Calculated properties

1. amorphous InGaZnO4 with 6.9 OH per nm², N atom (in C8H18N2W; bonded to C and W, and to Ga of the surface) of the adsorbed product of the step O-H* + O-W(NtBu)2(NMe2)* → (O)2W(NtBu)2* + HNMe2 (earlier: W(NtBu)2(NMe2)2 binds at O-H and loses NMe2 as HNMe2), coverage 0.86 per nm²: r2SCAN ΔSCF on r2SCAN+rVV10 geometries (remark: not checked against measurements; one small patch, and a learned potential made the glass; the surface is metastable, as it has a lower form; the product may have lower forms) core-level N 1s binding-energy shift (relative to N bonded to C and W in gaseous W(NtBu)2(NMe2)2) 0.35 eV, initial-state part of the N 1s shift (relative to N bonded to C and W in gaseous W(NtBu)2(NMe2)2) 1.06 eV, final-state (screening) part of the N 1s shift (relative to N bonded to C and W in gaseous W(NtBu)2(NMe2)2) -0.71 eV
2. Mg/Hf co-substituted wurtzite GaN with cation-site fractions of 16.7% Mg and 16.7% Hf, (0001) film, biaxial strain ε = 0%, one Ga<sub>32</sub>Mg<sub>8</sub>Hf<sub>8</sub>N<sub>48</sub> quasirandom cell, lowest-lying unconstrained +P to −P path found, 48 f.u.: LDA (remark: not checked against measurements) ΔE<sub>sw</sub> (switching barrier) 89.1 meV per formula unit
3. ordered Hf<sub>0.5</sub>Zr<sub>0.5</sub>O<sub>2</sub> in P2<sub>1</sub>, Sc<sub>Hf</sub> center, ordered alloy: r2SCAN with HSE06 band edges + a polaron self-interaction correction (remark: a charge may not be stable; such peaks were too low in GaN; this method missed its lab check on levels) free-to-bound emission peak (radiative electron capture, initial q = 0) 3.68 eV
4. single Ge vacancy in the near-interface region of GeO<sub>2</sub> on (001)-oriented Ge, z = 0.1 Å into a-GeO<sub>2</sub> (z = 0 at interface 2), bonding neighbors: 1 Ge, 3 O: r2SCAN (remark: one site in one model; the defect moves or rebonds away from this site; includes a wider rearrangement of the stack; the carrier is trapped on other atoms nearby; not converged with the cell's size; the same calculation in HSE06 missed its lab check) U_eff (q = 0) 2.64 eV
5. monoclinic Ga<sub>2</sub>O<sub>3</sub>, K<sub>Ga</sub> center, charge state -1, total spin 1/2, Ga site with CN = 6 (avg. Ga–O 2.00 Å), point group ≈ C1: HSE06 (remark: this charge is never the stable one) total gallium spin population -0.01 electrons, total potassium spin population 0.03 electrons, total oxygen spin population 0.99 electrons
6. cubic Si in Fd-3m, interstitial He in the core of the full 60° dislocation, Burgers vector 1/2⟨110⟩, line along ⟨110⟩, glide plane (111), core structure: glide set, with a 5/7 ring and its core atoms paired along the line, one defect per 15.4 Å of line: r2SCAN (remark: this method missed its lab check; the clean dislocation would itself be charged) segregation energy to the dislocation for charge state 0, sign chosen so that positive means attraction 0.80 eV
7. added Pd atom in a-SiN:H (H content 20 at.%), charge state q = -1, electron chemical potential at midgap, average over the cells' most stable sites: r2SCAN+rVV10 on r2SCAN geometries (remark: not checked against measurements; the glass is a bond-switching model; the guest binds to a flaw of the glass in some cells) solution energy with bulk palladium as the reference state 1.88 eV, E<sub>sol</sub> vs. isolated Pd atom -2.56 eV
8. α-cristobalite SiO2(101) with 4.9 single silanols per nm², band of the antisymmetric C-H stretch of CH3 bonded to Si (6 modes per cell) at the reacting site before the step O-SiMe3* + WF6 → O-WF5* + SiMe3F (earlier: SiMe3(NMe2) binds at O-H and loses NMe2 as HNMe2), 1.6 nm² cell: r2SCAN+rVV10 average length of the bonds undergoing the stretching vibration 1.095 Å, Cartesian IFC between the bonded atoms in the bond direction 30.0 eV/Å²
9. the reaction CH3OH* → CH3O* + H* on Ir(211) precovered with 1.6 (EtCp) per nm², 1.82 nm² cell: harmonic transition-state theory on RPBE//rev-vdW-DF2 log10 of the forward rate constant in s⁻¹ at 200 °C 10.0, log10 of the forward rate constant in s⁻¹ at 300 °C 10.5, log10 of the forward rate constant in s⁻¹ at 400 °C 10.9, log10 of the reverse rate coefficient in s⁻¹ per surface site at 300 °C, for unit coverages of the reacting species 3.7
10. amorphous oxide of In and Ga in the atomic ratio 1:1, hydroxyl's H at interstitial H (charge +1): HSE06 on r2SCAN geometries (remark: such values missed their lab check, which had only other elements; a learned potential made the glass; some sites include a lasting rearrangement of the glass) mean abs(C_Q) for ²H over 32 sites 0.223 MHz, lower end of the range of ²H C_Q magnitudes at 32 sites 0.053 MHz, ²H quadrupole coupling e²qQ/h (C_Q), largest magnitude among 32 sites 0.299 MHz, SD (1σ) of abs(C_Q) for ²H over 32 sites 0.058 MHz, size of the quadrupole coupling C_Q of ²H, mean over the 5 sites where its O is bonded to 2 In 0.253 MHz, mean magnitude of the ²H quadrupolar coupling constant C_Q over the 9 sites whose O is bonded to 2 In and 1 Ga 0.210 MHz
11. bare rutile SnO<sub>2</sub>(110), ordered monolayer of the phosphonic acid C6H7O3P (R-PO(OH)2 → RPO3H* + H*, R = phenyl, H* on a surface anion), molecular coverage 2.33 nm⁻², 1 per periodic cell: BEEF-vdW on rev-vdW-DF2 geometries (remark: this kind of calculation missed its lab check; sensitive to the slab's thickness; such changes were mostly too negative; protons moved, so the layer isn't quite the equation's product) coating-induced work function change Δφ from the vacuum level shift under flat-band conditions -1.31 eV
12. (0001) surface of β-Si<sub>3</sub>N<sub>4</sub> bearing 6.0 OH and 6.0 NH per square nanometer, band of the antisymmetric Hf-N stretch of N bonded to two C and Hf (mixed with the rock of CH3 bonded to N; symmetric N-C stretch of CH3 bonded to N; 2 modes per cell) at the reacting site after the step O-H* + Hf(NMe2)4 → O-Hf(NMe2)3* + HNMe2, A<sub>cell</sub> = 1.5 nm²: rev-vdW-DF2 (remark: not checked against measurements; the product may have lower forms) IR intensity per cell from the dynamic dipole normal to the surface 0.4 km/mol
13. Si–Si bond scission by aqueous HF<sub>2</sub>⁻ in SiF<sub>3</sub>-Si(SiH<sub>3</sub>)(GeH<sub>3</sub>)<sub>2</sub> (SiGe cluster model), explicit solvation by 3 further H2O, 1 mol dm⁻³ etchant, by an associative mechanism: ωB97M-V/SMD//B3LYP-D4 (remark: this method missed its lab check) E<sub>elec</sub>(RC) rel. to isolated reactants -41.2 kJ/mol, electronic energy ΔE of the first TS (formation of the silicon-fluorine bond) with the isolated reactants as zero -42.3 kJ/mol, electronic energy of INT1 (adduct) relative to the isolated reactants -80.0 kJ/mol, E<sub>el</sub>(TS2) − E<sub>el</sub>(separated reactants) for Si-F bond formation and H transfer -66.7 kJ/mol, E<sub>elec</sub> rel. to isolated reactants (2nd intermediate, adduct) -94.3 kJ/mol, E<sub>rel</sub>(Int3) vs. separated reactants, bond broken, new group on the centre -70.8 kJ/mol
14. amorphous oxide of In and Ga in the atomic ratio 1:2, O atom (bonded to 2 In and 1 Ga; 3.75 Å from the defect) at an O vacancy (charge +2; the missing O was bonded to 1 In and 2 Ga; nearest metals Ga at 2.0 Å, Ga at 2.3 Å, In at 2.5 Å, Ga at 2.9 Å and Ga at 3.1 Å): r2SCAN (remark: not checked against measurements; a learned potential made the glass; without the cell's charged background, about 0.2 eV higher per unit of positive charge; with the core hole its sign may differ) O 1s XPS binding energy shift (initial-state approximation) referenced to the mean of all O sites in the defect-free film -0.16 eV, change in the atom's initial-state O 1s binding energy on introducing the defect -0.03 eV
15. orthorhombic Si<sub>2</sub>CN<sub>4</sub> in Aea2, Al<sub>C</sub> center: r2SCAN with HSE06 band edges (remark: a further charge may be stable; the carriers may be the host's own; a charge may not be stable; this method missed its lab check) q<sub>min</sub> (lowest stable charge state) -3 e
16. step in which adsorbed MoO<sub>2</sub>Br<sub>2</sub> and adsorbed SiH<sub>3</sub> react to give adsorbed MoO<sub>2</sub>Br and adsorbed SiH<sub>3</sub>Br on Si-terminated Mo<sub>5</sub>Si<sub>3</sub>(110): optB88-vdW//rev-vdW-DF2 (remark: the same calculation in rev-vdW-DF2 missed its lab check; a much lower path may exist; further bonds break past the saddle) reaction barrier referenced to the separately adsorbed reactants 1.99 eV
17. cluster of 2 niobium atoms on the molybdenum (110) surface with half a monolayer of oxygen ordered (2×1) in threefold hollow sites, most stable isomer identified, with any surface reaction: PBEsol (remark: the same calculation in r2SCAN+rVV10 missed its lab check; it reacts with the surface, and a lower structure may well be missing) energy released per atom when isolated adatoms aggregate into the cluster (positive if exothermic) 1.01 eV, energy per atom relative to the bulk metal 0.22 eV
18. SiH<sub>2</sub>CH<sub>3</sub>(ads) on (Co,Si)-terminated CoSi(100) with preadsorbed Co (20.5 nm⁻²), lateral cell area: 1.17 nm²: rev-vdW-DF2 (remark: an adsorbed state may be short-lived) Bader charge on the adsorbate (net) 0.01 e, adsorption-induced work function change -0.31 eV, highest harmonic vibrational frequency of the adsorbate 3027 cm⁻¹
19. bare hexagonal La<sub>2</sub>O<sub>3</sub>(0001) surface, surface O atom (bonded to 3 La, and to Si of the adsorbate; 0.7 Å above the adsorbate-free surface's top heavy atom; one of 2 alike) beside reacted Si2Cl6 (split into Cl4Si2 (on La and O) and 2 × Cl (on La)), surface concentration Γ = 0.83 nm⁻²: HSE06 ΔSCF on r2SCAN+rVV10 geometries (remark: its lab check passed, but had no case like this; other products may be lower; a little less sure, as it converged slowly) O 1s core ionization energy (relative to the vacuum level of the surface with no adsorbate, calibrated using one experimental peak) 535.38 eV
20. otherwise clean GaSb(110), reaction Cl* + H* → HCl(g) (recombinative desorption) at two top atoms that face each other across a trough (Ga-Cl and Sb-H), 1.58 nm² cell: HSE06-D3(BJ)//r2SCAN+rVV10 (remark: r2SCAN+rVV10 missed its lab check on barriers) forward reaction barrier, E<sub>a</sub>,fwd 0.54 eV, E<sub>b</sub>,rev referenced to the adsorbed products 0.11 eV, ΔE‡_overall, largest rise from any state to a subsequent one, desorption step included 0.94 eV
21. thermal ALD of NiSi on Ni/Si-terminated NiSi(010) (axes b < a < c) from Ni(EtCp)2, then Si2Cl6, then H2, doses: 10 Pa for 2 s then 100 Pa for 10 s then 100 Pa for 10 s, with 5 s purges: a mean-field microkinetic model on r2SCAN+rVV10//rev-vdW-DF2 (worse than guessing on published processes) (remark: this model missed its lab check; growth from the precursor alone may be false; the model has no sink for the precursor's carbon, so any that stays limits growth; no growth of NiSi; that may be false, as this functional puts deposition too far uphill) net Ni atom uptake per ALD cycle at 100 °C 0.00 atoms/nm², net Si atom uptake per ALD cycle at 100 °C 0.00 atoms/nm²
22. bare Ru(0001) surface, band of the Ta-N stretch of N bonded to two C and Ta (2 modes per cell) at the reacting site after the step Ta(NMe2)5 → Ta(NMe2)4* + NMe2*, A<sub>cell</sub> = 1.0 nm²: r2SCAN+rVV10 (remark: such values missed their lab check in r2SCAN+rVV10; the product may have lower forms) intensity-weighted mean harmonic frequency 315 cm⁻¹, harmonic freq. (deuterated, H → D) 280 cm⁻¹
23. Pd-site Zr in amorphous Pd<sub>80</sub>Si<sub>20</sub>, averaged over sites: r2SCAN (remark: not checked against measurements; a learned potential made the glass; some hops differ from the host atom's; sites were chosen for an easy hop of the host's atom) E<sub>bind</sub> to an adjacent Pd vacancy (> 0 for attraction) 0.08 eV
24. zinc-blende GaAs, V<sub>As</sub>–N<sub>As</sub> complex, charge +1, C1 symmetry, atom: the defect's N, with 4 Ga as neighbours: r2SCAN (remark: the cell may be too small) highest local vibrational mode (LVM) frequency with only this atom allowed to move 502 cm⁻¹, second-highest vibrational wavenumber from the single-atom partial Hessian (all other atoms frozen) 424 cm⁻¹, Einstein wavenumber along the softest principal axis (all other atoms fixed) 397 cm⁻¹
25. monoclinic HfO2(001) on amorphous SiO2, Si atom (bonded to 3 O at 1.62 to 1.64 Å and 1 Si at 2.42 Å; 1.4 Å from the defect's centre; 6.1 Å into the amorphous SiO2 from the interface) at an O vacancy (charge 0; 6.2 Å into the amorphous SiO2 from the interface) in a stack: PBEsol ΔSCF on HSE06 geometries (remark: atoms' shifts narrowly missed their lab check; one small model of the interface; the frozen core made Si's shifts 12% too large in test molecules) core-level shift (CLS) of Si 2p from its mean binding energy inside the pristine (defect-free) amorphous SiO<sub>2</sub> -0.75 eV, silicon 2p chemical shift excluding final-state screening, referred to the average photoemission line inside the amorphous SiO<sub>2</sub> film without the defect -0.25 eV, total minus initial-state Si 2p BE shift, both measured from the mean line inside the amorphous SiO<sub>2</sub> with the defect absent -0.50 eV
26. Pt substituted for a single top-layer N atom at the (100) face of TiN, Pt moves off-site on relaxation: BEEF-vdW on rescaled rev-vdW-DF2 geometries (remark: the same calculation in rev-vdW-DF2 missed its lab check on pure metals) defect formation energy of substitutional Pt at N site, referenced to elemental solid Pt and gaseous NH<sub>3</sub> minus 3/2 H<sub>2</sub> 1.08 eV, segregation energy relative to the equivalent site 4.3 Å below the surface (negative if this site is favored) -5.01 eV
27. AlSb in F-43m, W on Al's site, charge +1, 2 unpaired electrons, no free-carrier scattering: r2SCAN + T-matrix and Boltzmann transport (remark: this method missed its lab check on dopants that give free carriers; the defect's scattering is probably a little low; leaves out scattering by the defect's spin or reorientation) number density of defects degrading the 300 K lattice thermal conductivity by 10% 3.4e+18 cm⁻³, number density of defects degrading the 300 K lattice thermal conductivity by 50% 4.5e+19 cm⁻³
28. AlEt3 adsorbed on a free monolayer of WS2, coverage 0.72 per nm², intact: RPBE-D3//r2SCAN+rVV10 (remark: not checked against measurements; counts from the monomer, though the vapour can be largely dimers) adsorption energy (negative if bound) -0.86 eV
29. zincblende ZnO with 8.33% Al and 4.17% charge-compensating vacancies on the cation sublattice, relaxed lattice parameters and positions (zero stress), one Zn<sub>42</sub>Al<sub>4</sub>O<sub>48</sub> SQS, no configurational averaging: PBEsol lattice parameter a 4.527 Å
30. bilayer of α-In2Se3-type In2S3 (fourfold side down) on α-In2Se3-type In2S3 (fourfold side up) midway between AcBbA BcCaB and AcBbA CaAbC stacking, biaxial strain of -4%, stacking sequence read from the bottom up, capital letters denote anions: LDA (remark: not checked against measurements; a layer's own planes slip at some shifts, so it may keep its form only by symmetry) bilayer energy minus that of the AcBbA BcCaB stacking order 14.93 meV per unit cell, interlayer distance between facing atomic planes 3.021 Å
31. cubic RuAl in Pm-3m, vacancy-assisted Ir migration, substitutional on the Ru site, paired with a Ru vacancy, chemical potentials limited by the elemental phases or spontaneous vacancy formation, competing compounds neglected: r2SCAN (remark: this method missed its lab check; diffusion in real samples may be far faster) Q with thermal equilibrium vacancies (Ru-rich limit) 4.26 eV, Q with thermal equilibrium vacancies (Al-rich limit) 2.84 eV
32. zinc-blende ZnSe in F-43m, Al on Zn's site next to interstitial H, charge 0: r2SCAN q<sub>Bader</sub>(Se) averaged over 3 atoms 2.5 Å from the defect center -1.02 e, q<sub>Bader</sub>(Zn) averaged over 3 atoms 2.9 Å from the defect center 0.83 e, q<sub>Bader</sub>(Se) averaged over 3 atoms 3.5 Å from the defect center -0.79 e, Bader atomic charge at a single Se site (distance to defect centre: 3.6 Å) -0.92 e, q<sub>Bader</sub>(Zn) averaged over 6 atoms 4.3 Å from the defect center 0.80 e